DFT results

With TASK, we obtain for oxygen vacancy near the a-La₂O₃/a-SiO₂ interface (5.8 Å into the amorphous SiO2 from interface 2, at a site bonded to 2 Si) (remark: one site in one model; a metastable level in HSE06; the same calculation in HSE06 missed its lab check) an ε(+1/0) − E_VBM, a-La₂O₃ of 0.62 eV.
Calculations on oxygen vacancy near the a-La₂O₃/a-HfO₂ interface (5.4 Å into the amorphous HfO2 from interface 1, at a site bonded to 3 Hf) with r²SCAN (remark: one site in one model; the glass itself may hold the carrier; the same calculation in HSE06 missed its lab check) yield an ε(0/-2) − E_VBM, a-La₂O₃ of 3.44 eV.